Crystal  Space group  Case  Functional  Remark  Result
PbAl2ZrO6  I-42m  -  GGA-PBEsol  -  crystal density 7.225 g cm⁻³; average distance from each atom to its closest neighbor 1.994 angstrom; a-axis lattice constant 5.215 angstrom; c-axis lattice parameter 7.578 angstrom; ⟨dNN⟩ (Al site, 6-fold coordination) 1.916 angstrom
beta-Li3N  P63/mmc  +2.25% biaxial strain in the (10-10) plane  MACE-MPA-0 (machine-learned potential)  -  E(ε) − E(0) 3.727 meV atom⁻¹; half-trace of the in-plane stress tensor (compression negative) 2.814 GPa
ZrGeO₄  I4̄m2  -  GGA-PBEsol  doubtful  orientationally averaged effective hole mass (harmonic average) 5.960 m_0
ReVSe₄  P6̄m2  -  rev-vdW-DF2  -  total magnetic moment per atom 0.03 Bohr magnetons per atom
Hf₄Co₄Ge₇  I4/mmm  under biaxial strain of +1% in the (001) plane, other dimensions fixed  r²SCAN  doubtful: the average over energy may be far from the value at the Fermi level itself, and can even change the other way  average DOS within approximately ±0.4 eV of the Fermi level 0.525 states/eV per atom
Cd2STe  P3m1  -1% uniaxial strain along [11-20]  PET-OMAD-S+D3(BJ) (machine-learned potential)  -  E(ε) − E(0) 0.349 meV atom⁻¹; σ (uniaxial, tension positive) -0.404 GPa
Au5CuSn6  P-3m1  -1.6% biaxial strain in the (0001) plane  SevenNet-l3i5 (machine-learned potential)  -  E(ε) − E(0) 2.624 meV atom⁻¹; half-trace of the in-plane stress tensor (compression negative) -1.102 GPa
BC2P  P2221  -  PW91  -  calculated energy band gap 0.87 eV
Ta2NbN3  P-6  -1.5% biaxial strain in the (10-10) plane  GGA-PBE  doubtful  average DOS within approximately ±0.2 eV of the Fermi level 0.107 states/eV per atom
CdPdHf₄  C2/m  -1% uniaxial deformation along [010]  GGA-PBE  -  maximum first-shell bond length around cadmium 3.250 angstrom; mean strain normal to the load axis 0.342 %
NbZrV2Si4  Pmm2  at 8 GPa  GGA-PBEsol  -  volume per atom 14.2 Å3/atom
Pb2SnRuO6  P4/mmm  -  DFT-LDA  -  total magnetic moment per atom 0.10 Bohr magnetons per atom
B₄Al₄NP₇  Cm  -  SevenNet-0 (machine-learned potential)  -  lowest zone-centre optic mode frequency (negative when imaginary) -480.6 cm-1
Mo₂VC₃  P6̄m2  constrained to the TaMo₂C₃ lattice  GGA-PBEsol  -  total magnetic moment per atom 0.00 Bohr magnetons per atom
Nb₅TaN₆  Cm  -  DFT-LDA  -  calculated energy band gap 0.27 eV
AgCuBr2  P3m1  +0.5% biaxial strain in the (0001) plane  optB88-vdW  -  me* 0.18 m_0